We ran r2SCAN+rVV10 on r2SCAN geometries on (001) cleavage through a layer of substitutional W on Mo sites in molybdenum disilicide (I4/mmm, no. 139) (C11b structure with 2.44 W atoms per nm² (equivalently 1 per 4 2D primitive cells), neutral cell, separation between planes 1.33 Å apart, both cleavage faces terminated by Si) (remark: not checked against measurements) and found that its change in the rigid work of separation per W atom (from the pure crystal's) is 0.13 eV, its peak traction (in rigid separation, estimated at r2SCAN's peak opening) is 36.6 GPa and its relative change in the peak traction (from the pure crystal's, estimated at r2SCAN's peak opening) is 0.9 %.